Computed values

TiNiCuAl (P-3m1), on the lattice of HfNiCuAl
functional: LDA
density of states within about 0.2 eV of the Fermi energy: 0.597 states/eV per atom

MgPb2Zn3Te6 (Pmm2), on the lattice of MgCd2Zn3Te6
functional: DD-r2SCANH
calculated E_gap: 1.49 eV

AuGaZr (P-6m2)
functional: PBEsol
V/N: 18.1 Å³/atom

MnNi5 (P-62m)
functional: HLE17
density of states within about 0.2 eV of the Fermi energy: 1.033 states/eV per atom
DOS spin polarization near EF: -74.82 %
max. atomic spin moment ms: 3.926 μB